Calculated properties

Sn₃GeO₈ (P-4m2) (-2% biaxial strain in the (110) plane) was studied in r2SCAN, where its strain-induced change in total energy equals 6.857 meV atom⁻¹ and its mean in-plane stress σ∥ (positive = tensile) equals -4.319 GPa.

Within PBEsol, zinc-blende GaAs (F-43m) (+2.4% uniaxial strain along [111]) is found to have a strain-induced change in total energy of 4.832 meV atom⁻¹ and a σ_uniaxial (tensile > 0) of 3.046 GPa.

Within PBEsol, PbCd₂ZnSe₄ (Pm) (+1.2% biaxial strain in the (001) plane) is found to have a strain-induced change in total energy of 1.264 meV atom⁻¹ and a mean in-plane stress σ∥ (positive = tensile) of 0.591 GPa.

Within MACE-MPA-0 (machine-learned potential), Ag₂CdPbS₂Se₂ (Fmm2) (+1.2% shear strain between [100] and [010]) is found to have a strain-induced change in total energy of 0.046 meV atom⁻¹ and a τ_shear of 0.044 GPa.

In₂TaNbO₈ (P2) (+1.5% biaxial strain in the (010) plane, other dimensions held) was studied in PET-OMAD-S (machine-learned potential), where its strain-induced change in total energy equals 6.696 meV atom⁻¹ and its mean in-plane stress σ∥ (positive = tensile) equals 5.745 GPa.

Mg₂Zn₂S₃Se (Pm) (+1.6% uniaxial strain along [010], other dimensions held) was studied in r2SCAN, where its strain-induced change in total energy equals 1.743 meV atom⁻¹ and its σ_uniaxial (tensile > 0) equals 1.571 GPa.

Within PET-OMat-S+D3(BJ) (machine-learned potential), Ga₃AlN₂P₂ (Cm) (+1.5% uniaxial strain along [010], other dimensions held) is found to have a strain-induced change in total energy of 2.375 meV atom⁻¹ and a σ_uniaxial (tensile > 0) of 3.312 GPa.

Within PET-MAD-S 1.6 (machine-learned potential), NbSbP₂O₁₀ (P4mm) (+1.6% biaxial strain in the (001) plane) is found to have a strain-induced change in total energy of 6.702 meV atom⁻¹ and a mean in-plane stress σ∥ (positive = tensile) of 5.680 GPa.

BeZnS2 (P-4m2) (+3% uniaxial strain along [001], other dimensions held) was studied in mBEEF, where its strain-induced change in total energy equals 4.632 meV atom⁻¹ and its σ_uniaxial (tensile > 0) equals 3.040 GPa.

Within r2SCAN+D3(BJ), Al₂S₂ClBr (Cm) (+2.4% biaxial strain in the (010) plane, other dimensions held) is found to have a strain-induced change in total energy of 2.389 meV atom⁻¹ and a mean in-plane stress σ∥ (positive = tensile) of 0.576 GPa.

orthorhombic NiGe (Pnma) (+3% uniaxial strain along [010]) was studied in r2SCAN (remark: doubtful), where its strain-induced change in total energy equals 4.035 meV atom⁻¹.

Within MACE-MPA-0 (machine-learned potential), In₄GaP₃As₂ (R3m) (+1.5% uniaxial strain along [11-20]) is found to have a strain-induced change in total energy of 1.265 meV atom⁻¹ and a σ_uniaxial (tensile > 0) of 1.008 GPa.

rock-salt CdS (Fm-3m) (+4.5% uniaxial strain along [001]) was studied in PET-OMAD-S (machine-learned potential), where its strain-induced change in total energy equals 11.26 meV atom⁻¹ and its σ_uniaxial (tensile > 0) equals 3.796 GPa.

Within PET-OMat-S (machine-learned potential), In₇P₂As₂Sb₃ (R3m) (-1.2% uniaxial strain along [0001]) is found to have a strain-induced change in total energy of 1.102 meV atom⁻¹ and a σ_uniaxial (tensile > 0) of -0.919 GPa.

WN2 (P-6m2) (+2.4% biaxial strain in the (10-10) plane, other dimensions held) was studied in r2SCAN, where its strain-induced change in total energy equals 32.92 meV atom⁻¹ and its mean in-plane stress σ∥ (positive = tensile) equals 21.79 GPa.

Within r2SCAN+D4, rock-salt ZnO (-1.5% uniaxial strain along [111], other dimensions held) is found to have a strain-induced change in total energy of 2.229 meV atom⁻¹ and a σ_uniaxial (tensile > 0) of -4.977 GPa.

K₂Na₂TiTe₄ (C222) (+2% biaxial strain in the (100) plane, other dimensions held) was studied in PBEsol, where its strain-induced change in total energy equals 1.518 meV atom⁻¹ and its mean in-plane stress σ∥ (positive = tensile) equals 0.296 GPa.

Within SOGGA, GeSi₁₀C (P3m1) (-3% biaxial strain in the (0001) plane) is found to have a strain-induced change in total energy of 22.05 meV atom⁻¹ and a mean in-plane stress σ∥ (positive = tensile) of -6.333 GPa.

InGa₅Sb₆ (P3m1) (-2% biaxial strain in the (10-10) plane) was studied in PET-OMat-S (machine-learned potential), where its strain-induced change in total energy equals 6.886 meV atom⁻¹ and its mean in-plane stress σ∥ (positive = tensile) equals -1.815 GPa.

Within r2SCAN, TiSiC2 (P63mc) (-1.5% biaxial strain in the (10-10) plane) is found to have a strain-induced change in total energy of 6.095 meV atom⁻¹ and a mean in-plane stress σ∥ (positive = tensile) of -5.481 GPa.

SiGeO₄ (P1) (-0.5% biaxial strain in the (100) plane) was studied in rigid-ion Morse (force field) (remark: doubtful), where its strain-induced change in total energy equals 0.307 meV atom⁻¹ and its mean in-plane stress σ∥ (positive = tensile) equals -0.722 GPa.

wurtzite GaP (P63mc) (+1.2% biaxial strain in the (10-10) plane) was studied in LDA, where its strain-induced change in total energy equals 3.410 meV atom⁻¹ and its mean in-plane stress σ∥ (positive = tensile) equals 2.242 GPa.

MgCd₂S₃ (P-3m1) (-1.5% biaxial strain in the (0001) plane) was studied in PBEsol, where its strain-induced change in total energy equals 4.236 meV atom⁻¹ and its mean in-plane stress σ∥ (positive = tensile) equals -2.249 GPa.

InGa3P3Sb (P3m1) (+0.8% biaxial strain in the (11-20) plane) was studied in LDA, where its strain-induced change in total energy equals 1.255 meV atom⁻¹ and its mean in-plane stress σ∥ (positive = tensile) equals 1.149 GPa.

BaSr₃O₄ (Pm-3m) (-2% biaxial strain in the (001) plane) was studied in r2SCAN, where its strain-induced change in total energy equals 9.157 meV atom⁻¹ and its mean in-plane stress σ∥ (positive = tensile) equals -4.215 GPa.

ilmenite-type ZnTiO₃ (R-3) (+1.2% biaxial strain in the (0001) plane) was studied in r2SCAN, where its strain-induced change in total energy equals 3.907 meV atom⁻¹ and its mean in-plane stress σ∥ (positive = tensile) equals 5.016 GPa.

Within LDA, rock-salt PbS (-1.5% uniaxial strain along [110]) is found to have a strain-induced change in total energy of 1.209 meV atom⁻¹ and a σ_uniaxial (tensile > 0) of -0.997 GPa.

Within PET-OMat-S (machine-learned potential), LuCoIrGe₂ (I-4m2) (-1.5% biaxial strain in the (001) plane) is found to have a strain-induced change in total energy of 5.763 meV atom⁻¹ and a mean in-plane stress σ∥ (positive = tensile) of -3.814 GPa.

Within PBEsol, CdAs₂ (I4₁22) (-2.25% uniaxial strain along [110]) is found to have a strain-induced change in total energy of 2.438 meV atom⁻¹ and a σ_uniaxial (tensile > 0) of -1.413 GPa.

PbCd3S4 (Cm) (+3% biaxial strain in the (100) plane, other dimensions held) was studied in MACE-MPA-0 (machine-learned potential), where its strain-induced change in total energy equals 11.93 meV atom⁻¹ and its mean in-plane stress σ∥ (positive = tensile) equals 2.190 GPa.

Within PET-OMat-S (machine-learned potential), B3 BeTe (-2.25% uniaxial strain along [110], other dimensions held) is found to have a strain-induced change in total energy of 4.459 meV atom⁻¹ and a σ_uniaxial (tensile > 0) of -2.796 GPa.

Within PET-OMat-S (machine-learned potential), LuNi₂Si₂ (I4/mmm) (+1% uniaxial strain along [100]) is found to have a strain-induced change in total energy of 0.826 meV atom⁻¹ and a σ_uniaxial (tensile > 0) of 1.839 GPa.